First-principles data

| compound | system | method | remark | result |
|---|---|---|---|---|
| reaction NH* → H* + N* on Al/Cu-terminated θ-CuAl2(101) | - | harmonic transition-state theory on r²SCAN+rVV10//rev-vdW-DF2 | the same calculation in rev-vdW-DF2 missed its lab check on barriers | log10(k_f/s⁻¹) at 200 °C -0.3; log10(k_f/s⁻¹) at 300 °C 2.1; log10(k_f/s⁻¹) at 400 °C 3.8 |
| breakup of surface-bound HCOOH into adsorbed HCO and OH fragments on the (101̄5) face of ruthenium already carrying 5.9 C₂H₅ per square nanometer | 1.35 nm² surface supercell | harmonic transition-state theory on r²SCAN+rVV10//rev-vdW-DF2 | the same calculation in rev-vdW-DF2 missed its lab check on clean surfaces' barriers; the layer rearranges into a higher form than its reference, and a lower one may exist; the layer has a lower arrangement that the search missed; the barrier may be too high, as the path starts above the reactants' lowest state; the search may have missed a lower arrangement of the layer | log10(k_f/s⁻¹) at 200 °C 4.9; log10(k_f/s⁻¹) at 300 °C 6.2; log10(k_f/s⁻¹) at 400 °C 7.0 |
| cyclo[C(CHO)CHCHCHCH]* + * → cyclo[C(CO)CHCHCHCH]* + H* over Pt(111) | - | harmonic transition-state theory on rev-vdW-DF2 | this method missed its lab check on barriers | log10(k_f/s⁻¹) at 200 °C 9.0; log10(k_f/s⁻¹) at 300 °C 9.9; log10(k_f/s⁻¹) at 400 °C 10.5; log10 of the reverse reaction rate per site in s⁻¹ at unit coverages and 300 °C 4.1 |
| Al(CH3)2(Cp)(ads) → Al(CH₃)₂(ads) + Cp(ads) on IrAl(110) with Al/Ir termination | - | harmonic transition-state theory on optB88-vdW//rev-vdW-DF2 | the same calculation in rev-vdW-DF2 missed its lab check on barriers; an adsorbate's ring lies on the surface, and has nearly left its metal | log10(k_f/s⁻¹) at 200 °C 8.3; log10(k_f/s⁻¹) at 300 °C 9.3; log10(k_f/s⁻¹) at 400 °C 9.9 |
| the reaction Al(N(CH3)2)I* → AlI* + N(CH3)2* on Al-terminated D023-ZrAl3(110) | - | harmonic transition-state theory on optB88-vdW//rev-vdW-DF2 | the same calculation in rev-vdW-DF2 missed its lab check on barriers | log10(k_f/s⁻¹) at 200 °C 3.8; log10(k_f/s⁻¹) at 300 °C 5.5; log10(k_f/s⁻¹) at 400 °C 6.7; log10 of the reverse reaction rate per site in s⁻¹ at unit coverages and 300 °C 7.1 |
| reaction SiCH3* + H* → CH4* + Si* on Ni/Si-terminated NiSi(010) (axes b < a < c) | - | harmonic transition-state theory on RPBE//rev-vdW-DF2 | - | log₁₀(k_1/s⁻¹), forward step, per site with θ = 1 for each adsorbed reactant, T = 200 °C -7.9; log₁₀(k_1/s⁻¹), forward step, per site with θ = 1 for each adsorbed reactant, T = 300 °C -4.3; log₁₀(k_1/s⁻¹), forward step, per site with θ = 1 for each adsorbed reactant, T = 400 °C -1.7; log10 of the reverse reaction rate per site in s⁻¹ at unit coverages and 300 °C -2.4 |
| the reaction CHC(C)OH* → CHC(C)O* + H* on Ir(100) | - | harmonic transition-state theory on optB88-vdW//rev-vdW-DF2 | the same calculation in rev-vdW-DF2 missed its lab check on barriers | log10(k_f/s⁻¹) at 200 °C 0.4; log10(k_f/s⁻¹) at 300 °C 2.6; log10(k_f/s⁻¹) at 400 °C 4.1; log10 of the reverse reaction rate per site in s⁻¹ at unit coverages and 300 °C 0.4 |
| MoCl₅* + SiCl₃* → MoCl₄* + SiCl₄* over the Mo/Si-terminated (110) surface of the tetragonal polymorph of MoSi₂ | - | harmonic transition-state theory on optB88-vdW//rev-vdW-DF2 | the same calculation in rev-vdW-DF2 missed its lab check on barriers | log₁₀(k_1/s⁻¹), forward step, per site with θ = 1 for each adsorbed reactant, T = 200 °C 5.6; log₁₀(k_1/s⁻¹), forward step, per site with θ = 1 for each adsorbed reactant, T = 300 °C 6.9; log₁₀(k_1/s⁻¹), forward step, per site with θ = 1 for each adsorbed reactant, T = 400 °C 7.9; log10 of the reverse reaction rate per site in s⁻¹ at unit coverages and 300 °C 5.6 |
| dissociation of adsorbed Al(CH₃)F into Al(CH₃)* and F* on Al-terminated Ni₂Al₃(101̄1) | - | harmonic transition-state theory on r²SCAN+rVV10//rev-vdW-DF2 | the same calculation in rev-vdW-DF2 missed its lab check on barriers | log10(k_f/s⁻¹) at 200 °C 7.7; log10(k_f/s⁻¹) at 300 °C 8.7; log10(k_f/s⁻¹) at 400 °C 9.4; log10 of the reverse reaction rate per site in s⁻¹ at unit coverages and 300 °C 6.1 |
| bond-breaking step Rh(CH₂CHCH₂)₃* → Rh(CH₂CHCH₂)₂(CH₂CHCH)* + hydrogen adatom on rhodium (211) with a preadsorbed NH density of 7.9 nm⁻² | 1.78 nm² surface supercell | harmonic transition-state theory on optB88-vdW//rev-vdW-DF2 | the same calculation in rev-vdW-DF2 missed its lab check on clean surfaces' barriers; an adsorbed state may be short-lived; the layer rearranges into a higher form than its reference, and a lower one may exist; the barrier may be too low, as DFT didn't follow the whole path; may be too fast, as any rise to the separated fragments isn't counted | log10(k_f/s⁻¹) at 200 °C 1.2; log10(k_f/s⁻¹) at 300 °C 3.3; log10(k_f/s⁻¹) at 400 °C 4.8 |
| ring ligand detachment from adsorbed Ru(cyclo[CCHCHCHCHCH]) to form Ru* and cyclo[CCHCHCHCHCH]* on the mixed Al–Ru termination of RuAl(110) | - | harmonic transition-state theory on r²SCAN+rVV10//rev-vdW-DF2 | the same calculation in rev-vdW-DF2 missed its lab check on barriers; an adsorbate's ring lies on the surface, and has nearly left its metal; the saddle has no imaginary mode on a rigid slab; the slab's lower magnetic state isn't used | log10(k_f/s⁻¹) at 200 °C -1.5; log10(k_f/s⁻¹) at 300 °C 1.0; log10(k_f/s⁻¹) at 400 °C 2.7 |
| Si₂Cl₆* splitting into 2 SiCl₃* on Si-terminated TaSi₂(101̄2) precovered with 6.5 Br per nm² | 1.53 nm² surface supercell | harmonic transition-state theory on rev-vdW-DF2 | this method missed its lab check on clean surfaces' barriers; the surface itself rearranges; the layer rearranges into a higher form than its reference, and a lower one may exist; may be too fast, as any rise to the separated fragments isn't counted; further bonds break past the saddle | log10(k_f/s⁻¹) at 200 °C -20.6; log10(k_f/s⁻¹) at 300 °C -14.7; log10(k_f/s⁻¹) at 400 °C -10.6; log₁₀ of the reaction probability per gas-surface collision at 300 °C, without blocking by the layer -28.4 |